First-principles data

Formula & Symmetry & Theory & Surface energy σ [J m-2] \\
\hline
V$_5$Ge(100) surface & No. 65 & r2SCAN & 2.55 \\